Computed values

When a Si vacancy near the interface of nitrided SiO2 on the polar faces of 4H-SiC (5.8 Å into the 4H-SiC from interface 1, the Si face, (0001), of 4H-SiC against nitrided SiO2, at a site bonded to 4 C) is calculated with r2SCAN (remark: one site in one model; the defect moves or rebonds away from this site; the same calculation in HSE06 missed its lab check), the transition level above valence band of 4H-SiC (0/-1) is 1.52 eV.